Calculated properties

## ScAsO4 [I41/a]
DFT (r2SCAN) results
average volume per atom: 10.3 Å^3/atom

## AlZr2Sb2 [P1]
r2SCAN+rVV10 results
average volume per atom: 21.7 Å^3/atom